We ran LDA on the (100) surface of tetragonal aluminum thiophosphate (AlPS4) (space group I-4, #82) (5.5 Å film) (remark: doubtful: it includes the strain energy of another functional's geometry) and found that its surface energy is 0.15 J/m².

We ran PBEsol+D3 on the (10-10) surface of wurtzite InAs (space group P63mc) (3.7 Å film) and found that its surface energy is 0.57 J/m². Measurements on InAs (F-43m) find a surface energy of 0.43 J/m² (single crystal, (110) face, indentation).

When the (10-10) surface of hexagonal gallium(III) nitride (8.4 Å film) is calculated with RPBE+D3 (remark: doubtful: it includes the strain energy of another functional's geometry), the surface energy is 1.75 J/m².

When the (110) surface of chalcopyrite MgSnAs2 (space group I-42d, #122) (6.5 Å film) is calculated with LDA (remark: doubtful: it includes the strain energy of another functional's geometry), the surface energy is 0.74 J/m².

We ran PBE on the (001) surface of rock-salt HfC (space group Fm-3m) (9.3 Å film) and found that its surface energy is 1.75 J/m². In the lab, HfC (phase not stated) shows a mean surface energy of 2.13 J/m² (1723 K, multiphase equilibrium).

We ran MACE-MPA-0 (machine-learned potential) on the (010) surface of orthorhombic B2 Nb1 Ti1 (space group Amm2, #38) (6.6 Å film) and found that its surface energy is 3.12 J/m².

We ran revPBE on the (010) surface of orthorhombic Pt1 Si1 Zr1 (space group Pnma, #62) (7.8 Å film) (remark: doubtful: it includes the strain energy of another functional's geometry) and found that its surface energy is 2.11 J/m².

We ran WC on the (11-20) surface of trigonal In2 N1 P1 (space group P3m1, #156) (9.7 Å film) (remark: doubtful: it includes the strain energy of another functional's geometry) and found that its surface energy is 0.50 J/m².